HSE06@PBE gives the (10-10) surface of LiGaS2 in P-3m1 (18.3 Å film) an ionization potential of 6.87 eV.
DFT-PBEsol gives the (11-20) surface of ScInO3 in R-3 (10.7 Å film) an ionization potential of 6.41 eV.
DFT-HSE06 gives a (110)-oriented surface of zinc blende ScN (8.6 Å thick) an ionization potential of 4.13 eV.
DFT-PBEsol gives the (010) surface of In3GaP4 in Cm (10.2 Å film) an ionization potential of 5.22 eV.